In experiments on MnB2 (P6/mmm), the ordered moment is 2.6 μB (for Mn, 77 K). PBEsol+SOC predicts that AlB2-type MnB<sub>2</sub> (P6/mmm) has a density of states within about 0.4 eV of the Fermi level of 0.268 states/eV per atom, a largest spin moment on one atom of 2.378 μB and a largest orbital moment on one atom, in size of 0.007 μB.

DFT (LDA) predicts that antiperovskite La3AlN (Pm-3m) has a density of states within about 0.4 eV of the Fermi level of 0.594 states/eV per atom.

DFT (LDA) predicts that Co2Si3Ge (Pn-3m) (remark: doubtful) has a density of states within about 0.4 eV of the Fermi level of 0.341 states/eV per atom.

rev-vdW-DF2 gives SnPdAg<sub>2</sub>Mg<sub>2</sub> (Cm) a density of states within about 0.4 eV of the Fermi level of 0.247 states/eV per atom.

DFT-HSE06 gives Pd<sub>2</sub>HfLu (Pm) a density of states within about 0.4 eV of the Fermi level of 0.463 states/eV per atom and an energy of mixing from LuPd and HfPd in the Cmcm structure of 28.74 meV/atom.

TASK predicts that Mg6CdZnTe8 (P4/mmm) (remark: doubtful) has a density of states within about 0.4 eV of the Fermi level of 0.195 states/eV per atom.

DFT-r2SCAN predicts that YNi2Ge2 (Fmmm) has a density of states within about 0.4 eV of the Fermi level of 0.661 states/eV per atom and a highest zone-centre vibration of the computed cell of 260.0 cm⁻¹.

BEEF-vdW predicts that MnFePtNi3 (P4mm) has a density of states within about 0.4 eV of the Fermi level of 1.138 states/eV per atom, a spin polarisation near the Fermi level of -29.46 % and a largest spin moment on one atom of 3.374 μB.

rVV10 predicts that W2TiMoSe8 (Pmm2) (+0.75% shear strain between [010] and [100]) has a density of states within about 0.4 eV of the Fermi level of 0.376 states/eV per atom, an energy relative to the unstrained cell of 0.041 meV/atom and a shear stress of 0.083 GPa.

DFT-r2SCAN predicts that Al<sub>9</sub>CuRu<sub>2</sub> (P-3m1) has a density of states within about 0.4 eV of the Fermi level of 0.318 states/eV per atom.

DFT-r2SCAN gives V<sub>3</sub>HfB<sub>8</sub> (P6/mmm) a density of states within about 0.4 eV of the Fermi level of 0.333 states/eV per atom.

r²SCAN+rVV10 predicts that Al<sub>8</sub>Pt<sub>3</sub>Hg (Pm-3m) (remark: doubtful) has a density of states within about 0.4 eV of the Fermi level of 0.387 states/eV per atom.